Calculated properties

According to RPBE at r2SCAN's lattice, a Si-on-Hf substitution adjacent to a Ta-on-Hf substitution (Si<sub>Hf</sub>–Ta<sub>Hf</sub>) in HfZrO<sub>4</sub> (HZO) [Pc] (polar o-phase, Hf/Zr on alternating (001) planes, q = -1, defect point group C1) has a mean distance from Si to 3 O neighbours (for the defect's Si) of 1.796 Å. At the LAK ΔSCF on r2SCAN geometries level, an O atom (neighbours Ga at 1.84 Å (which has 4 O), Ga at 1.90 Å (4 O), In at 2.14 Å (5 O); 2.1 Å from the defect) at an O vacancy (charge +2; the missing O was bonded to 1 In, 2 Ga and 1 Zn; nearest metals In at 1.9 Å, Ga at 2.2 Å, Zn at 2.2 Å, Ga at 2.3 Å and Zn at 2.9 Å) in amorphous In-Ga-Zn oxide (In:Ga:Zn = 2:1:1) (remark: not checked against measurements; a learned potential made the glass; without the cell's charged background, about 0.2 eV higher per unit of positive charge) shows a core-level O 1s binding-energy shift (relative to its element's mean in the defect-free film) of 0.69 eV. According to r2SCAN+rVV10, a single W adatom on Mo(110) with Sb in a quarter of its top layer (remark: this method missed its lab check on metal adatoms; a lower site may have been missed; the added element's arrangement is assumed; one such structure, met by chance) has an adsorption energy from the free atom, once it has entered or rearranged the surface of -8.800 eV. At the DFT (r2SCAN) level, N on O's site next to interstitial H in bixbyite In2O3 [Ia-3] (net spin 1 μB at charge +1 and 0 μB at charge 0, in a metastable form at charge +1) (remark: one charge is never the lowest (negative U)) shows a mass-weighted displacement ΔQ between the charge states (+1/0) of 1.95 amu^½ Å and a largest displacement of an atom between the charge states (+1/0) of 0.15 Å. According to DFT (r2SCAN), an In atom (with a share of the trapped electrons; neighbours O at 2.16, 2.29, 2.30 and 2.50 Å; nearest metal In at 2.84 Å; 1.77 Å from the defect) at an O vacancy holding one H (charge -1; as H on metal; the missing O was bonded to 2 In and 1 Zn; nearest metals In at 1.5 Å, In at 1.8 Å, Zn at 2.1 Å, Ga at 3.3 Å and Zn at 3.5 Å) in low-density amorphous structure of InGaZnO<sub>4</sub> at 5.24 grams per cubic centimetre (remark: such values missed their lab check, which had only other elements; a learned potential made the glass; it may ionize in a larger cell; metals trap two of the electrons, and in HSE06 such forms are almost never as stable as charge +1) has a quadrupole coupling C_Q of ¹¹⁵In of -377 MHz and a field-gradient asymmetry η of 0.70. According to HSE06+D3(BJ)//r2SCAN+rVV10, a 4-atom Bi cluster on Si(111), with one CH3 on each top Si atom (unreacted with the surface) (remark: the same calculation in r2SCAN+rVV10 missed its lab check) has an energy of the heaped or upright form less the flat-lying form of -1.59 eV. At the binary-encounter-Bethe (BEB) theory on Hartree-Fock orbitals with an ωB97M-V threshold level, gaseous RuH(iPr-amd)(CO)2 (name: dicarbonyl(N,N'-diisopropylacetamidinato)hydridoruthenium) (remark: not checked against measurements) shows a total electron-impact ionization cross section at 50 eV of 31.4 Å², a total electron-impact ionization cross section at 70 eV of 34.0 Å², a total electron-impact ionization cross section at 100 eV of 33.8 Å², a total electron-impact ionization cross section at 200 eV of 27.6 Å², a total electron-impact ionization cross section at 500 eV of 16.6 Å² and a total electron-impact ionization cross section at 1000 eV of 10.1 Å². At the transition-state theory on RPBE//r2SCAN+rVV10 level, the reaction O-Si(OEt)3* + H2O → O-Si(OH)(OEt)2* + EtOH (co-reactant's ligand exchange; following O-H* + Si(OEt)4 → O-Si(OEt)3* + EtOH; the grafted Si is bonded to one O of the surface) on α-cristobalite SiO2(101) with 4.9 single silanols per nm² (1.63 nm² cell) (remark: r2SCAN+rVV10 missed its lab check on barriers; a higher saddle may lie on the way) shows a log10 of the rate of crossing the barrier in s⁻¹ (from the gas at 1 Torr, per free site, 100 °C) of -16.0, a log10 of the rate of crossing the barrier in s⁻¹ (from the gas at 1 Torr, per free site, 200 °C) of -12.5, a log10 of the rate of crossing the barrier in s⁻¹ (from the gas at 1 Torr, per free site, 300 °C) of -10.2, a log10 of the rate of crossing the barrier in s⁻¹ (from the gas at 1 Torr, per free site, 400 °C) of -8.6, a log10 of the rate constant of crossing the barrier in s⁻¹ (from the adsorbed state, 100 °C) of -9.2 and a log10 of the rate constant of crossing the barrier in s⁻¹ (from the adsorbed state, 200 °C) of -4.9. At the hybrid DFT (HSE06) level, C on Si's site with added H near the interface of nitrided SiO2 on 4H-SiC(11-20) (Δz = 0.9 Å into 4H-SiC from interface 1) (remark: one site in one model; shallow levels aren't counted; the passivant doesn't stay bonded at the defect) shows a stable charge with the Fermi level at the VBM of 4H-SiC of 1 e and a stable charge with the Fermi level at the CBM of 4H-SiC of -1 e. According to r2SCAN+rVV10, the reaction Si2H6(g) → SiH3* + SiH3* (dissociative adsorption; SiH3 goes to the N atom and SiH3 to the Al atom) at two top atoms that face each other across a trough (bare Al and bare N) on clean AlN(10-10) (1.23 nm² cell) (remark: not checked against measurements; other bonds change too; the product isn't quite the equation's) has a reaction energy (from the separated reactants to the product) of -2.18 eV. According to DFT (r2SCAN), Si on Zr's site next to a vacancy of Zr in monoclinic ZrO2 [P21/c] (charge -4, C1 symmetry, local vibrational mode: the 3rd highest of 3, mainly a stretch of O-Si) has a share of the mode's kinetic energy (on an O 1.65 Å from the defect's Si) of 0.63, a share of the mode's kinetic energy (on the defect's Si) of 0.22, a share of the mode's kinetic energy (on an O 1.70 Å from the defect's Si) of 0.04 and a share of the mode's kinetic energy (on an O 1.58 Å from the defect's Si) of 0.02. According to PBEsol ΔSCF on HSE06 geometries, a Hf atom (bonded to 7 O at 1.97 to 2.82 Å and 1 Cl at 3.03 Å; bonded to the added Cl; 2.0 Å into the amorphous HfO2 from the interface) at a Ge dangling bond (backed by three Ge) with added Cl (charge 0; 0.2 Å into the amorphous HfO2 from the interface) in a stack of HfO<sub>2</sub> layer on the (001) surface of germanium (remark: atoms' shifts narrowly missed their lab check; one small model of the interface; includes a wider rearrangement of the stack; the frozen core made Hf's shifts 21% too large in test molecules) has a core-level Hf 4f binding-energy shift (relative to the same atom without the defect) of 0.10 eV, an initial-state part of the Hf 4f shift (relative to the same atom without the defect) of 0.13 eV and a final-state (screening) part of the Hf 4f shift (relative to the same atom without the defect) of -0.03 eV.